With MACE-MPA-0 (machine-learned potential), we obtain for AlTi₄Si₃ (Pm) a volume per atom of 15.1 Å³/atom.
With BLYP+D3, we obtain for ordered CuIn₀.₅Al₀.₅Se₂ (I4̄) a volume per atom of 23.5 Å³/atom.
With PBE, we obtain for CsK3Cl4 (Pm-3m) (+0.8% biaxial strain in the (001) plane) a volume per atom of 36.7 Å³/atom.
Calculations on BaCaHf2O6 (Pmm2) with SevenNet-l3i5 (machine-learned potential) yield a volume per atom of 14.4 Å³/atom.
With r2SCAN, we obtain for GeSi3 (P21/m) (at 1.5 GPa) a volume per atom of 20.5 Å³/atom.
Calculations on CrNa₂SiO₅ (Pmmn) with PBE+U yield a volume per atom of 12.1 Å³/atom.
Calculations on NbP (P6̄m2) with PBEsol yield a volume per atom of 15.6 Å³/atom.
With LDA, we obtain for Ni₃CoSi₄ (R3) (+1% [0001] uniaxial strain) a volume per atom of 10.7 Å³/atom.